DFT results

Within r2SCAN+rVV10, Se$_5$Sn$_3$Te (R3, #146) (cell parameters taken from Pt$_3$TeSe$_5$) is found to have a DOS within ~0.2 eV of E$_F$ of 0.184 states/eV per atom.